[r²SCAN] hexagonal Ti6CSb2 [P-62m, #189], neutral antimony vacancy defect (Vac_Sb), 27 atoms per supercell: electronic DOS in a window of about ±0.4 eV centered on the Fermi energy = 0.804 states/eV per atom
[r²SCAN] tetragonal Co8RhS8 [I4/mmm, #139], zinc incorporated on the cobalt sublattice (Zn_Co), 1 of 16 replaced: electronic DOS in a window of about ±0.4 eV centered on the Fermi energy = 0.452 states/eV per atom
[WC] MnZn2N3 [Cmc21] (remark: not the ground state): electronic DOS in a window of about ±0.4 eV centered on the Fermi energy = 0.311 states/eV per atom, spin polarization around the Fermi energy = -14.64 %, largest local spin magnetic moment μ_spin = 1.631 Bohr magnetons
[r²SCAN] MgPdGa [I4mm], neutral Pd-on-Ga antisite, 27-atom cell: electronic DOS in a window of about ±0.4 eV centered on the Fermi energy = 0.317 states/eV per atom
[r²SCAN+D3(BJ)-ATM] Ba4PdAg3 [Pmm2], Au substituting for Pd, 1 in 4: electronic DOS in a window of about ±0.4 eV centered on the Fermi energy = 0.687 states/eV per atom
[GGA-PBEsol] hexagonal AlCuZr(11-20) surface [P-6m2, #187], film 8.4 angstroms in thickness: electronic DOS in a window of about ±0.4 eV centered on the Fermi energy = 0.863 states/eV per atom
[HSE12s] In3Ga3N4As2 [P3m1]: electronic DOS in a window of about ±0.4 eV centered on the Fermi energy = 0.095 states/eV per atom
[r²SCAN] trigonal Zn3Cu2AuHf3 [P31m, #157], neutral copper vacancy defect (Vac_Cu), 27 atoms per supercell: electronic DOS in a window of about ±0.4 eV centered on the Fermi energy = 0.606 states/eV per atom